First-principles data

Q: What does r²SCAN on r²SCAN+rVV10 geometries give for a surface In atom (bonded to 5 O, and to F of the adsorbate; 0.8 Å below the adsorbate-free surface's top heavy atom; one of 2 alike) beside reacted XeF2 (split into FXe (on O) and F (on In)) on clean bixbyite In$_2$O$_3$(111) surface (coverage 0.56 per nm²) (remark: other products may be lower)?
A: The ground-state partial charge on In from Bader analysis is 1.96 e, the final-state partial charge on In from Bader analysis, including the charge of the core hole is 2.40 e and the spread of the In 3d5/2 initial-state shifts across like atoms (highest minus lowest) is 0.33 eV.

Task: estimate the r2SCAN result for interstitial In in densified vitreous SiO$_2$ (charge +3, mean over cells' lowest sites) (remark: the glass is a bond-switching model).
Answer: Bader charge on the In atom 2.06 e and total magnetisation 0.0 Bohr magnetons